Compound & Space group & System & Functional & Remark & Result \\
\hline
intermetallic Ni$_{3}$Cu$_{2}$Ga(11$\bar{2}$0) slab & P$\bar{3}$m1, No. 164 & 7.9 Å film & HSE12s & doubtful: it includes the strain energy of another functional's geometry & surface energy γ 1.65 J/m2 \\
intermetallic Ta$_{7}$Rh$_{6}$(10$\bar{1}$1) slab & R$\bar{3}$m, No. 166 & 8.8 Å film & r2SCAN meta-GGA & - & average nearest-neighbor distance ⟨d$_{NN}$⟩ 2.609 Å; vertical distance between the film's topmost and bottommost nuclei 8.184 Å; shortest interatomic distance d$_{min}$ 2.534 Å \\
AuCuSn2 & P1 & Ga substituting for Sn (site 3 of 6), 1 in 12 & HISS & - & N(E) within ~0.4 eV of E$_{F}$ 0.290 states/eV per atom \\
Sc3GaO6 & R-3 & Pb substituting for Sc, 1 in 12 & DFT-LDA & - & net μ$_{spin}$ per cell 0.909 μB; highest spin moment of any atom 0.223 μB \\